Task: estimate the HSE06 ΔSCF on r2SCAN+rVV10 geometries result for a Hf atom (in C12H33HfN4; bonded to 4 N, and to 2 O of the surface) of reacted Hf(NEtMe)4 (turned into C12H33HfN4 (with H from the slab, on Hf and O)) on (-111)-oriented monoclinic HfO2 with a hydroxylated surface holding 2.3 terminal OH, 2.3 bridged OH and 2.3 H2O per square nanometre (at a coverage of 0.76/nm²) (remark: its lab check passed, but had no case like this; other products may be lower; less sure for a transition metal in a compound).
Answer: core-level Hf 4f7/2 binding-energy shift (relative to the substrate's own line) -0.06 eV